Simulation summary

formula & symmetry & method & result \\
\hline
Ga3Al2P4As & R3m & PET-MAD-S 1.6 (machine-learned potential) & elastic constant C$_{44}$ 40.81 GPa; Poisson's ratio (Voigt–Reuss–Hill average) 0.246; Vickers hardness (empirical model) 6.980 GPa; polycrystalline longitudinal elastic wave velocity v$_{l}$ 6.108 km/s; polycrystalline transverse sound velocity 3.543 km/s; θ$_{D}$ from elastic constants 425.4 K \\
intermetallic Ni$_{3}$Ir$_{4}$ & I4/mmm & MACE-MPA-0 (machine-learned potential) & elastic constant C$_{44}$ 171.0 GPa; Poisson's ratio (Voigt–Reuss–Hill average) 0.296; polycrystalline longitudinal elastic wave velocity v$_{l}$ 5.448 km/s; polycrystalline transverse sound velocity 2.934 km/s; θ$_{D}$ from elastic constants 412.9 K \\
InGeSb & R3m & PET-OMAD-S (machine-learned potential) & elastic constant C$_{44}$ 23.84 GPa; Poisson's ratio (Voigt–Reuss–Hill average) 0.307; polycrystalline longitudinal elastic wave velocity v$_{l}$ 3.110 km/s; polycrystalline transverse sound velocity 1.641 km/s; θ$_{D}$ from elastic constants 185.1 K \\
ordered Cd$_{0.25}$Hg$_{0.75}$Te & R3m & vdW-DF2 & elastic constant C$_{44}$ 8.03 GPa; Poisson's ratio (Voigt–Reuss–Hill average) 0.344; polycrystalline longitudinal elastic wave velocity v$_{l}$ 2.501 km/s; polycrystalline transverse sound velocity 1.218 km/s; θ$_{D}$ from elastic constants 118.5 K \\
Zr3PtNiMnAl3 & P-6 & PBEsol & elastic constant C$_{44}$ 93.17 GPa; Poisson's ratio (Voigt–Reuss–Hill average) 0.312; polycrystalline longitudinal elastic wave velocity v$_{l}$ 5.647 km/s; polycrystalline transverse sound velocity 2.953 km/s; θ$_{D}$ from elastic constants 389.1 K \\
Cd$_{2}$Hg$_{2}$SSe$_{3}$ & P3m1 & PET-MAD-S 1.6 (machine-learned potential) & elastic constant C$_{44}$ 13.14 GPa; Poisson's ratio (Voigt–Reuss–Hill average) 0.357; polycrystalline longitudinal elastic wave velocity v$_{l}$ 3.272 km/s; polycrystalline transverse sound velocity 1.543 km/s; θ$_{D}$ from elastic constants 169.4 K \\
CdAlPS & R3m & PET-OMAD-S (machine-learned potential) & elastic constant C$_{44}$ 25.97 GPa; Poisson's ratio (Voigt–Reuss–Hill average) 0.318; polycrystalline longitudinal elastic wave velocity v$_{l}$ 5.412 km/s; polycrystalline transverse sound velocity 2.795 km/s; θ$_{D}$ from elastic constants 331.6 K \\
intermetallic Ir$_{8}$Co & I4/mmm & PET-OMat-S (machine-learned potential) & elastic constant C$_{44}$ 236.2 GPa; Poisson's ratio (Voigt–Reuss–Hill average) 0.235; polycrystalline longitudinal elastic wave velocity v$_{l}$ 5.271 km/s; polycrystalline transverse sound velocity 3.102 km/s; θ$_{D}$ from elastic constants 423.4 K \\
strontium cadmium germanide SrCd$_{4}$Ge$_{3}$ & P4/mmm & MACE-MPA-0 (machine-learned potential) & elastic constant C$_{44}$ 13.00 GPa; Poisson's ratio (Voigt–Reuss–Hill average) 0.362; polycrystalline longitudinal elastic wave velocity v$_{l}$ 3.076 km/s; polycrystalline transverse sound velocity 1.430 km/s; θ$_{D}$ from elastic constants 165.6 K \\
CoPtCu2Al4 & P4mm & PBEsol & elastic constant C$_{44}$ 94.15 GPa; Poisson's ratio (Voigt–Reuss–Hill average) 0.349; polycrystalline longitudinal elastic wave velocity v$_{l}$ 5.354 km/s; polycrystalline transverse sound velocity 2.579 km/s; θ$_{D}$ from elastic constants 368.5 K \\
intermetallic YPtPdIn & P6$_{3}$mc & MACE-MPA-0 (machine-learned potential) & elastic constant C$_{44}$ 35.14 GPa; Poisson's ratio (Voigt–Reuss–Hill average) 0.334; polycrystalline longitudinal elastic wave velocity v$_{l}$ 3.917 km/s; polycrystalline transverse sound velocity 1.954 km/s; θ$_{D}$ from elastic constants 237.2 K \\
intermetallic Sc$_{5}$Pt$_{4}$Sn & P4/mmm & PET-OMat-S (machine-learned potential) & elastic constant C$_{44}$ 36.71 GPa; Poisson's ratio (Voigt–Reuss–Hill average) 0.352; polycrystalline longitudinal elastic wave velocity v$_{l}$ 3.961 km/s; polycrystalline transverse sound velocity 1.894 km/s; θ$_{D}$ from elastic constants 237.1 K \\